According to r2SCAN+rVV10 shifted to the HSE06 gap, C6H10ClNO (C2/c) has a refractive index n (λ → ∞) of 1.62, a high-frequency dielectric constant of 2.63, a 589 nm refractive index of 1.64, a static electronic birefringence of 0.078, a birefringence Δn at 589 nm of 0.083 and an Abbe number V_d of 54.
According to r2SCAN+U+rVV10 shifted to the HSE06 gap, CsCrCl3 (cesium chromium trichloride) (C2/c) has a refractive index n (λ → ∞) of 1.73, a high-frequency dielectric constant of 3.01, a 589 nm refractive index of 1.76, a static electronic birefringence of 0.038, a birefringence Δn at 589 nm of 0.040 and an Abbe number V_d of 41.
At the r2SCAN+U shifted to the HSE06 gap level, Ce2Na2Cl7 (Imm2) shows a refractive index n (λ → ∞) of 2.08, a high-frequency dielectric constant of 4.32, a static electronic birefringence of 0.521, a birefringence Δn at 589 nm of 1.126, a direct absorption edge (α = 1 μm⁻¹) of 1.52 eV and a calculated onset–gap separation (E_onset − E_gap) of 0.50 eV.
At the r2SCAN+rVV10 shifted to the HSE06 gap level, AlBa3Se4Cl (Pnma) shows a refractive index n (λ → ∞) of 2.19, a high-frequency dielectric constant of 4.80, a 589 nm refractive index of 2.28, a static electronic birefringence of 0.042, a birefringence Δn at 589 nm of 0.047 and an Abbe number V_d of 18.
According to r2SCAN+rVV10 shifted to the HSE06 gap, PaKS3 (R-3) has a refractive index n (λ → ∞) of 2.26, a high-frequency dielectric constant of 5.13, a 589 nm refractive index of 2.44, a static electronic birefringence of 0.193, a birefringence Δn at 589 nm of 0.279 and an Abbe number V_d of 7.8.
At the r2SCAN shifted to the HSE06 gap level, LaGd3V4O16 (C222) shows a refractive index n (λ → ∞) of 2.04, a high-frequency dielectric constant of 4.15, a 589 nm refractive index of 2.09, a static electronic birefringence of 0.162, a birefringence Δn at 589 nm of 0.176 and an Abbe number V_d of 28.
According to r2SCAN shifted to the HSE06 gap, ZnCr2O7 (P21) has a refractive index n (λ → ∞) of 2.01, a high-frequency dielectric constant of 4.02, a 589 nm refractive index of 2.10, a static electronic birefringence of 0.025, a birefringence Δn at 589 nm of 0.020 and an Abbe number V_d of 14.
According to r2SCAN+rVV10 shifted to the HSE06 gap, C12H21CuN2Si (P-1) has a refractive index n (λ → ∞) of 1.73, a high-frequency dielectric constant of 2.99, a 589 nm refractive index of 1.77, a static electronic birefringence of 0.206, a birefringence Δn at 589 nm of 0.243 and an Abbe number V_d of 24.
At the r2SCAN shifted to the HSE06 gap level, Nb2LiNaSe4 (P-3m1) shows a refractive index n (λ → ∞) of 3.43, a high-frequency dielectric constant of 11.8, a 589 nm refractive index of 4.81, a static electronic birefringence of 0.808, a birefringence Δn at 589 nm of 1.721 and a direct absorption edge (α = 1 μm⁻¹) of 1.59 eV.
According to r2SCAN shifted to the HSE06 gap, Al3DyC3 (P6_3/mmc) has a refractive index n (λ → ∞) of 3.08, a high-frequency dielectric constant of 9.49, a 589 nm refractive index of 3.56, a static electronic birefringence of 0.124, a birefringence Δn at 589 nm of 0.209 and a direct absorption edge (α = 1 μm⁻¹) of 1.63 eV.
At the r2SCAN shifted to the HSE06 gap level, RbC3O3 (rubidium rhodizonate) (C2/m) shows a refractive index n (λ → ∞) of 2.31, a high-frequency dielectric constant of 5.33, a 589 nm refractive index of 2.46, a static electronic birefringence of 1.037, a birefringence Δn at 589 nm of 1.972 and a direct absorption edge (α = 1 μm⁻¹) of 1.55 eV.
According to r2SCAN+rVV10 shifted to the HSE06 gap, GaZnLa3Se7 (P6_3) has a refractive index n (λ → ∞) of 2.70, a high-frequency dielectric constant of 7.27, a 589 nm refractive index of 2.92, a static electronic birefringence of 0.098, a birefringence Δn at 589 nm of 0.113 and a direct absorption edge (α = 1 μm⁻¹) of 3.00 eV.